DFT results

tetragonal SrMgSb (I4/mmm), using the CaMgSb cell parameters / DFT (PBEsol) / DOS within ~0.2 eV of E_F: 0.283 states/eV per atom
orthorhombic TaW5Mo (Fmm2), -4.5% (001) biaxial strain / r2SCAN meta-GGA / DOS within ~0.2 eV of E_F: 0.404 states/eV per atom / strain-induced change in total energy: 118.7 meV/atom / ⟨σ_∥⟩ (tension positive): -28.54 GPa
trigonal Rb2RuF6 (P-3m1) / CHGNet 0.3.0 (machine-learned potential) / shear modulus (VRH average): 10.68 GPa / Young's modulus E in the Hill approximation: 27.93 GPa / C11: 39.21 GPa / C12: 17.36 GPa / C13: 17.38 GPa / C33: 34.82 GPa
orthorhombic ScTa5 (Cmmm), at p = 1 GPa / HSE06 hybrid DFT / calculated bandgap energy: 0.00 eV
tetragonal CsRbBrI (P4/mmm) / PET-OMAD-S (machine-learned potential) / volume: 48.6 Å^3/atom
rhombohedral Y2ScNi9 (R-3m), at p = 4.5 GPa / DFT (PBEsol) / volume change: -2.724 %
tetragonal NdOAt (P4/nmm) / LDA+U / calculated bandgap energy: 0.00 eV
monoclinic Y2FeCoGe4 (C2), (001) biaxial strain, ε_∥ = +2.25%, ε_⊥ = 0 / r2SCAN meta-GGA / DOS within ~0.4 eV of E_F: 0.699 states/eV per atom / strain-induced change in total energy: 13.98 meV/atom / ⟨σ_∥⟩ (tension positive): 5.349 GPa
monoclinic ZnInSnN3 (Cc) / PET-OMAD-S (machine-learned potential) (remark: without LO-TO splitting) / highest optical phonon frequency at Γ: 626 cm^-1
tetragonal InGa2Al2P5 (I-4m2), (001) biaxial strain, ε_∥ = -4.5%, ε_⊥ = 0 / DFT (PBEsol) (remark: without LO-TO splitting) / highest optical phonon frequency at Γ: 501 cm^-1
tetragonal Ca2GaNbO6 (I4/m) / HSE06 hybrid DFT / calculated bandgap energy: 5.33 eV
orthorhombic MgZn3STe3 (Amm2), uniaxial [100] strain of -2% / HSE06 hybrid DFT / volume: 27.4 Å^3/atom
cubic HfAg4Zn (F-43m) / WC / DOS within ~0.2 eV of E_F: 0.293 states/eV per atom
Cs2AuRhF6 (Fm-3m) / r2SCAN meta-GGA / volume: 17.6 Å^3/atom
tetragonal MnCo2InN (P4/mmm), uniaxial [001] strain of +1.6% / DFT (PBEsol) / mean ε_trans: -0.301 %
CeLu2In3 (P4/mmm) / DFT (PBEsol) / formation energy from the elements: -0.41 eV atom⁻¹
Cd2Zn2Hg2S3Se3 (P1), P1 order with 56% unlike pairs / Stillinger-Weber (force field) / volume: 24.6 Å^3/atom
tetragonal Cu2Al (I4/mmm) / SevenNet-l3i5 (machine-learned potential) / volume: 12.7 Å^3/atom
tetragonal La2Pt2Pd4B (I4/mmm) / PET-MAD-S 1.6 (machine-learned potential) / formation energy from the elements: -0.88 eV atom⁻¹
cubic KPbTa2O6 (Fm-3m), uniaxial [110] strain of -1% / r2SCAN meta-GGA / DOS within ~0.2 eV of E_F: 0.239 states/eV per atom / strain-induced change in total energy: 0.982 meV/atom / uniaxial stress (tension positive): -2.216 GPa
NdPd2Sn2 (I4/mmm), -3% uniaxial strain along [100], other dimensions held / HLE17 / maximum site-projected spin moment: 3.476 μB
monoclinic Ca2CoPt3 (C2/m) / DFT-LDA / magnetization M: 0.00 Bohr magnetons per atom
trigonal AuIn2SnBi (P3m1), -1.5% (0001) biaxial strain / BLYP / volume: 31.9 Å^3/atom
cubic Sr2MnTaO6 (Fm-3m) / PBEsol+SOC / DOS within ~0.2 eV of E_F: 0.203 states/eV per atom / maximum site-projected spin moment: 3.535 μB / maximum absolute m_orb over all atomic sites: 0.011 μB